Simulation summary

crystal  symmetry  system  method  result
IrVTa2  P42/mmc, #131  193Ir Mössbauer parameters  r²SCAN  chemical isomer shift of Ir relative to iridium metal 1.66 mm/s
IrCoCaGe2  I-4m2, #119  193Ir Mössbauer parameters  r²SCAN  chemical isomer shift of Ir relative to iridium metal -0.12 mm/s
IrTiSr  P4/nmm, #129  193Ir Mössbauer parameters  r²SCAN  chemical isomer shift of Ir relative to iridium metal 2.95 mm/s
IrScF6  R-3, #148  193Ir Mössbauer parameters  r²SCAN  chemical isomer shift of Ir relative to iridium metal -3.26 mm/s
Pt2Ir2Ni3  C2/m, #12  193Ir Mössbauer parameters  r²SCAN  chemical isomer shift of Ir relative to iridium metal 0.07 mm/s
IrRu2Zr3  P4/mmm, #123  193Ir Mössbauer parameters  r²SCAN  chemical isomer shift of Ir relative to iridium metal 1.65 mm/s
CrNiIr2  I4/mmm  193Ir Mössbauer spectrum  r²SCAN  chemical isomer shift of Ir relative to iridium metal 0.99 mm/s
AgIrY3  Fmmm, #69  193Ir Mössbauer parameters  r²SCAN  chemical isomer shift of Ir relative to iridium metal 2.03 mm/s
Mg6Ir2Zn  P42/mnm  193Ir Mössbauer spectrum  r²SCAN  chemical isomer shift of Ir relative to iridium metal 0.51 mm/s
Rh5Ir2Pt  I4/mmm  193Ir Mössbauer spectrum  r²SCAN  chemical isomer shift of Ir relative to iridium metal 0.57 mm/s
MgTiIr2  P4/mmm  193Ir Mössbauer spectrum  r²SCAN  chemical isomer shift of Ir relative to iridium metal 0.61 mm/s
Sn4IrNi3Ca2  P-4m2, #115  193Ir Mössbauer parameters  r²SCAN  chemical isomer shift of Ir relative to iridium metal -0.24 mm/s
IrFe7  Im-3m, #229  193Ir Mössbauer parameters  r²SCAN  chemical isomer shift of Ir relative to iridium metal 1.17 mm/s; QS(Ir) 0.00 mm/s
IrNiVTa  Pmmm, #47  193Ir Mössbauer parameters  r²SCAN  chemical isomer shift of Ir relative to iridium metal 1.63 mm/s
IrCo2  Cmcm, #63  193Ir Mössbauer parameters  r²SCAN  chemical isomer shift of Ir relative to iridium metal 0.81 mm/s
IrCs2I2Br4  I4/mmm, #139  193Ir Mössbauer parameters  r²SCAN+rVV10  chemical isomer shift of Ir relative to iridium metal -1.31 mm/s
Ir2La6Se3S  C2/m, #12  193Ir Mössbauer parameters  r²SCAN+rVV10  chemical isomer shift of Ir relative to iridium metal 3.86 mm/s
Zn9Ir2La3  Immm, #71  193Ir Mössbauer parameters  r²SCAN  chemical isomer shift of Ir relative to iridium metal 0.22 mm/s
Ga2IrCa2  C2/m, #12  193Ir Mössbauer parameters  r²SCAN  chemical isomer shift of Ir relative to iridium metal 0.57 mm/s
Y2Ni3IrP4  P-4m2  193Ir Mössbauer spectrum  r²SCAN  chemical isomer shift of Ir relative to iridium metal -0.32 mm/s
IrPtO4  I41md, #109  193Ir Mössbauer parameters  r²SCAN  chemical isomer shift of Ir relative to iridium metal -0.95 mm/s
CuIrCaSi2  I-4m2, #119  193Ir Mössbauer parameters  r²SCAN  chemical isomer shift of Ir relative to iridium metal 0.50 mm/s
Cs2RbIrO4  I-4m2  193Ir Mössbauer spectrum  r²SCAN  chemical isomer shift of Ir relative to iridium metal 2.77 mm/s
Ir2FeLa2  Immm, #71  193Ir Mössbauer parameters  r²SCAN  chemical isomer shift of Ir relative to iridium metal 1.89 mm/s